{"compound": "gaseous MoO2Et", "system": "name: ethyldioxomolybdenum", "method": "B2GP-PLYP-D3(BJ)//ωB97X-D3(BJ)", "remark": "not checked against measurements", "vertical IP [eV]": 8.05, "ionization energy (adiabatic) [eV]": 7.99, "vertical EA [eV]": 1.14, "EA (adiabatic, to the rearranged anion) [eV]": 2.70, "VDE (rearranged anion) [eV]": 3.32}
{"compound": "gaseous SiF3(acac)", "system": "name: (acetylacetonato)trifluorosilane", "method": "r2SCAN-D4//ωB97X-D3(BJ)", "remark": "not checked against measurements", "vertical IP [eV]": 9.79, "adiabatic ionisation potential (AIP) for forming the rearranged cation [eV]": 9.14, "vertical EA [eV]": 0.80, "adiabatic electron affinity E_ea [eV]": 1.28, "vertical detachment energy of the anion [eV]": 1.62}
{"compound": "gaseous WF3(NH2)", "system": "name: amidotrifluorotungsten", "method": "CCSD(T)//ωB97X-D3(BJ)", "remark": "not checked against measurements", "vertical IP [eV]": 8.98, "ionization energy (adiabatic) [eV]": 7.90, "vertical EA [eV]": 1.05, "adiabatic electron affinity E_ea [eV]": 1.41, "vertical detachment energy of the anion [eV]": 1.80}
{"compound": "gaseous Al(CF3)2", "system": "name: bis(trifluoromethyl)aluminium", "method": "CCSD(T)//ωB97X-D3(BJ)", "remark": "not checked against measurements", "vertical IP [eV]": 9.17, "adiabatic ionisation potential (AIP) for forming the rearranged cation [eV]": 4.88, "vertical EA [eV]": 2.22, "adiabatic electron affinity E_ea [eV]": 2.72, "vertical detachment energy of the anion [eV]": 3.16}